Hf2Au intermetallic (I4/mmm, no. 139) (r2SCAN structure) was studied in hybrid DFT (HSE06), where its (ρ₀λ)_a, constant mean free path equals 19.0 ×10⁻¹⁶ Ω m², its (ρ₀λ)_c, constant mean free path equals 35.4 ×10⁻¹⁶ Ω m² and its resistivity times electron mean free path (same λ for all states, from the directional mean of the conductivity) equals 22.5 ×10⁻¹⁶ Ω m². Within DFT (PBEsol), SrPd2Bi2 intermetallic (P21/m, no. 11) (r2SCAN structure, axes b < a < c) (remark: without dispersion, so weakly bound layers or chains may lie too far apart) is found to have a resistivity times electron mean free path (same λ for all states, from the directional mean of the conductivity) of 19.2 ×10⁻¹⁶ Ω m². the scandium germanide ScGe (Cmcm, no. 63) was studied in TASK (remark: not checked against measurements), where its (ρ₀λ)_a, constant mean free path equals 49.6 ×10⁻¹⁶ Ω m², its b-axis ρ₀λ figure of merit in the constant-mean-free-path approximation equals 30.6 ×10⁻¹⁶ Ω m², its (ρ₀λ)_c, constant mean free path equals 7.47 ×10⁻¹⁶ Ω m² and its directionally averaged resistivity–mean free path product, constant-λ approximation equals 16.1 ×10⁻¹⁶ Ω m². Within r²SCAN + SOC, TaCr2 intermetallic (P63/mmc, no. 194) (r2SCAN structure) is found to have a (ρ₀λ)_a, constant mean free path of 15.8 ×10⁻¹⁶ Ω m², a (ρ₀λ)_c, constant mean free path of 10.9 ×10⁻¹⁶ Ω m² and a resistivity times electron mean free path (same λ for all states, from the directional mean of the conductivity) of 13.7 ×10⁻¹⁶ Ω m². Within LAK, Heusler Rh2CuSn (r2SCAN structure) is found to have a resistivity–mean free path product, constant-λ approximation of 13.4 ×10⁻¹⁶ Ω m². ZrGeTe (P4/nmm, no. 129) (r2SCAN structure) was studied in DFT (r2SCAN), where its (ρ₀λ)_a, constant mean free path equals 22.3 ×10⁻¹⁶ Ω m², its (ρ₀λ)_c, constant mean free path equals 167 ×10⁻¹⁶ Ω m² and its resistivity times electron mean free path (same λ for all states, from the directional mean of the conductivity) equals 31.4 ×10⁻¹⁶ Ω m². Li2AgSn (F-43m) (r2SCAN structure) was studied in r²SCAN + SOC, where its resistivity–mean free path product, constant-λ approximation equals 12.4 ×10⁻¹⁶ Ω m². LuTe3 (Cmcm) (r2SCAN structure, axes a < c < b) was studied in r²SCAN + SOC (remark: without dispersion, so weakly bound layers or chains may lie too far apart), where its (ρ₀λ)_a, constant mean free path equals 14.1 ×10⁻¹⁶ Ω m², its b-axis ρ₀λ figure of merit in the constant-mean-free-path approximation equals 4990 ×10⁻¹⁶ Ω m², its (ρ₀λ)_c, constant mean free path equals 14.1 ×10⁻¹⁶ Ω m² and its resistivity times electron mean free path (same λ for all states, from the directional mean of the conductivity) equals 21.1 ×10⁻¹⁶ Ω m².